At the HSEsol level, the (100) surface of Pb5S2Se3 [Immm] (8.5 Å film) shows an ionization potential of 5.09 eV.
At the DFT (PBEsol) level, HgZn2Se2Te [#156] shows a C44 of 18.62 GPa, a Poisson's ratio (Voigt–Reuss–Hill average) of 0.330, a longitudinal wave speed c_L in a polycrystal of 3.545 km/s, a transverse acoustic velocity v_T in polycrystalline form of 1.787 km/s and a Debye temperature from elastic wave velocities of 200.8 K.
At the DFT (PBEsol) level, a neutral O interstitial in Hg2Zn2OF6 [Fd-3m] (44-atom cell, from the pure elements) shows an E_f of 0.71 eV.
According to r²SCAN0, tellurium substituting for sulfur (Te(S)) in GaPSSe3 [#1] (1/6 substitution) has a calculated widest DOS gap near the Fermi level E_F of 3.239 eV and a calculated HOMO-LUMO energy gap ΔE_HL of 3.239 eV.
According to DFT (r2SCAN), CaAlSi [#109] has an atomic volume of 22.0 Å^3/atom.
According to SevenNet-l3i5 (machine-learned potential), Ag4Cd2SnPbTe8 [#38] has a transverse acoustic velocity v_T in polycrystalline form of 1.273 km/s and a Debye temperature from elastic wave velocities of 129.8 K.
According to hybrid DFT (HSE06), the (010) surface of Mn2B [Fddd] (3.5 Å film) (remark: doubtful: it includes the strain energy of another functional's geometry) has an E_surf of -0.29 J/m2.
According to hybrid DFT (HSE06), Mn substituting for In in In2Si2O7 [C2/m] (1 in 6) has an a of 6.642 Å, a lattice parameter b of 8.544 Å, a unit-cell parameter c of 4.704 Å, a doped-site bond distance d_avg, averaged over the 6 nearest neighbours of 2.055 Å and a change in average atomic volume of -1.748 %.